HfNi$_2$Cu [I4/mmm], (100) surface, 5.6 Å thick / AM05 (remark: doubtful: it includes the strain energy of another functional's geometry) / specific surface energy 2.62 J m⁻²